First-principles data

Crystal & Space group & Functional & Calculated least direct gap [eV] \\
\hline
KAgFeTe2 & Cmme & HSE06 hybrid DFT & 1.69 \\